Q: What does PBE give for the niobium tungsten germanide NbW2Ge6 (C222, no. 21)?
A: The density of electronic states g(E) within roughly 0.2 eV on either side of the Fermi level is 0.329 states/eV per atom.

Q: What does PBE give for the hafnium vanadium titanium nitride Hf2VTiN4 (Cmmm, no. 65)?
A: The density of electronic states g(E) within roughly 0.2 eV on either side of the Fermi level is 0.406 states/eV per atom, the spin polarization around the Fermi energy is -6.09 % and the max. atomic spin moment m_s is 1.455 Bohr magnetons.

Q: What does LDA give for MoVS3Te (P3m1) (+1.2% biaxial strain in the (0001) plane) (remark: doubtful: the average over energy may be far from the value at the Fermi level itself, and can even change the other way)?
A: The density of electronic states g(E) within roughly 0.2 eV on either side of the Fermi level is 0.558 states/eV per atom and the spin polarization around the Fermi energy is -10.58 %.

Q: What does PBEsol give for the tantalum niobium nitride TaNb2N3 (P-3m1, no. 164) (at 10 GPa)?
A: The density of electronic states g(E) within roughly 0.2 eV on either side of the Fermi level is 0.432 states/eV per atom.

Task: estimate the PBEsol result for the hafnium palladium nickel germanide HfPdNi2Ge2 (P4mm, no. 99) (+3.6% shear strain between [100] and [001]).
Answer: density of electronic states g(E) within roughly 0.2 eV on either side of the Fermi level 0.974 states/eV per atom, strain energy E_s 1.013 meV per atom and τ 0.713 GPa

Task: estimate the PBEsol result for NbMoIr6 intermetallic (P-6m2, no. 187) (at 2.5 GPa).
Answer: density of electronic states g(E) within roughly 0.2 eV on either side of the Fermi level 0.456 states/eV per atom

Q: What does r2SCAN give for the hafnium tantalum carbide HfTaC2 (P4/mmm, no. 123) (on the lattice of VTaC2)?
A: The density of electronic states g(E) within roughly 0.2 eV on either side of the Fermi level is 0.228 states/eV per atom and the ⟨v_F⟩ is 9.060 10⁵ m/s.

Task: estimate the PBEsol result for BaSrNiAsO6 (F-43m, no. 216) (remark: doubtful).
Answer: density of electronic states g(E) within roughly 0.2 eV on either side of the Fermi level 0.374 states/eV per atom

Task: estimate the PBE result for rock-salt indium monoarsenide (Fm-3m, no. 225).
Answer: density of electronic states g(E) within roughly 0.2 eV on either side of the Fermi level 0.606 states/eV per atom, ⟨v_F⟩ 8.131 10⁵ m/s and ΔE relative to the WZ phase 181.0 meV per atom

Q: What does optB88-vdW give for the titanium tungsten boride TiWB3 (Cmcm, no. 63)?
A: The density of electronic states g(E) within roughly 0.2 eV on either side of the Fermi level is 0.377 states/eV per atom.

Q: What does rev-vdW-DF2 give for the tantalum rhenium sulfide TaReS4 (P-6m2, no. 187)?
A: The density of electronic states g(E) within roughly 0.2 eV on either side of the Fermi level is 0.731 states/eV per atom.

Task: estimate the PBE+D3(BJ) result for Pt2SSe2Te (P3m1, no. 156).
Answer: density of electronic states g(E) within roughly 0.2 eV on either side of the Fermi level 0.538 states/eV per atom